Simulation summary

According to HSE06, KAgSO4 (space group I-4) has a computed minimum direct energy gap of 5.129 eV. According to PET-MAD-S 1.6 (machine-learned potential), SnSi3 (space group P-4m2) has a volume of 23.5 Å^3/atom. According to r2SCAN, Ta3NbN4O4 (space group P1) has a highest zone-center phonon frequency of the computed cell of 837.0 cm⁻¹ and a ΔH_mix relative to TaNO (P21/c) and NbNO (P21/c) of -0.018 meV per atom. At the r2SCAN level, FeP2 (space group I4/mcm) shows a volume of 11.8 Å^3/atom. According to WC, Ba3SrPb2S8 (space group C2) has a computed minimum direct energy gap of 1.578 eV. At the LDA level, GeSi5 (space group P2/m) shows an enthalpy of formation of 0.01 eV atom⁻¹. At the optB88-vdW level, PtNiGe2 (space group Pmc2_1) shows a volume of 15.4 Å^3/atom. According to r2SCAN, TaNiSi (space group F-43m) (+2% (001) biaxial strain) has a D_calc of 9.764 g/cc, an average nearest-neighbour interatomic distance of 2.455 Å, a minimum first-shell coordination distance d_min of Ni of 2.455 Å, a longest center-to-vertex distance in the Ni coordination polyhedron of 2.455 Å and an out-of-plane strain normal to (001) of -1.894 %. According to PBEsol, AgAlSe2 (space group P3m1) (-1.5% biaxial strain in the (0001) plane, other dimensions held) has an E_strain of 4.742 meV per atom and a mean in-plane normal stress in the tension-positive convention of -2.463 GPa. At the r2SCAN level, CaRh2ZnSi (space group I4mm) (under 5 GPa) shows a volume of 16.5 Å^3/atom. According to PET-MAD-S 1.6 (machine-learned potential), PbCd4SeTe4 (space group I4/mmm) (fixed PbSn4SeTe4 cell) has a lowest Γ-point phonon frequency excluding acoustic modes (imaginary reported as negative) of -42.63 cm⁻¹. At the r2SCAN+SOC level, MgRuGa (space group Cmcm) shows an enthalpy of formation of -0.26 eV atom⁻¹. At the r2SCAN level, Ga7AlN5As3 (space group P3m1) shows a computed E_g of 0.00 eV. According to OFR2, CsKSb2O4 (space group C2) (remark: doubtful: it relaxed to a cell whose proportions differ from the given one's by over 8%) has a hole effective mass m_h* harmonically averaged over directions of 2.546 m_e. At the r2SCAN level, Nb2Al (space group I4/mmm) shows a lowest Γ-point phonon frequency excluding acoustic modes (imaginary reported as negative) of 174.5 cm⁻¹. At the optB86b-vdW level, ZnCdAt4 (space group P222_1) shows a computed E_g of 1.73 eV. At the EAM (force field) level, TaNiCo4 (space group F-43m) shows a G_VRH of 65.28 GPa, an isotropic Young's modulus in the Voigt–Reuss–Hill (VRH) scheme of 174.5 GPa, an elastic stiffness coefficient c11 of 241.9 GPa, an elastic stiffness coefficient c12 of 146.2 GPa, an elastic stiffness coefficient c44 of 80.39 GPa and a Voigt-Reuss-Hill Poisson ratio ν_VRH of 0.337. At the r2SCAN+D3(BJ)-ATM level, VNbMoP3 (space group R3) (-1.6% (0001) biaxial strain) shows an electronic density of states near the Fermi level (within about 0.2 eV) of 0.486 states/eV per atom, an E_strain of 6.930 meV per atom and a mean in-plane normal stress in the tension-positive convention of -4.858 GPa. At the r2SCAN+D3(BJ)-ATM level, HfZrSiGeO8 (space group I-4m2) shows an ε(0) of 13.2. According to r2SCAN, NaLiSeO4 (space group I-4) (remark: doubtful) has a hole effective mass m_h* harmonically averaged over directions of 7.617 m_e. According to MACE-MPA-0 (machine-learned potential), EuAg2GaGe (space group I4mm) has a volume of 21.5 Å^3/atom. At the HSE06+D3 level, ZrTiSnSe6 (space group P3m1) (under uniaxial strain of +1% in the [0001] direction) shows a volume of 25.2 Å^3/atom. According to r2SCAN+rVV10, Y2Zn2Te (space group P-6m2) has a volume of 24.1 Å^3/atom. At the PBEsol level, TaPd5 (space group Cmmm) (+0.8% biaxial strain in the (010) plane) (remark: without LO-TO splitting) shows a highest-frequency Γ mode without LO–TO splitting of 216 cm⁻¹. At the MACE-MPA-0 (machine-learned potential) level, Ca2NiPtGa (space group Imm2) (at 3 GPa) shows a lowest Γ-point phonon frequency excluding acoustic modes (imaginary reported as negative) of 92.20 cm⁻¹. At the HISS level, LaYSe4 (space group C2/m) shows a computed E_g of 2.80 eV. At the mTASK level, Ge3Si7 (space group I-4m2) shows a CBM effective mass of 0.27 m_e. At the HSE06 level, Al3BNP3 (space group Cm) (under 6 GPa) (remark: without LO-TO splitting) shows a highest-frequency Γ mode without LO–TO splitting of 763 cm⁻¹. According to LDA (VWN), Ir5Pt (space group P4/mmm) has an electronic density of states near the Fermi level (within about 0.2 eV) of 1.026 states/eV per atom. At the HSE03 level, In3Al2As4Sb (space group R3m) (fixed Ga3Al2As4Sb cell) shows a computed E_g of 0.28 eV. According to PBEsol, Ta3VGa4 (space group Cm) has a volume of 15.5 Å^3/atom. According to PBEsol, Ge8SiC (space group Imm2) (-1.2% (001) biaxial strain) (remark: without LO-TO splitting) has a highest-frequency Γ mode without LO–TO splitting of 491 cm⁻¹.